With PET-OMat-S (machine-learned potential), we obtain for Sn$_{2}$Ge$_{3}$SeTe$_{4}$ (Imm2) a formation energy of -0.2 eV per atom.